Calculated properties

Crystal; Space group; System; Theory; Remark; DOS near EF (about ±0.2 eV) [states/eV per atom]
orthorhombic Ga5Ge(010) surface; Cmmm, No. 65; 6.0 Å film; HISS; doubtful; 0.439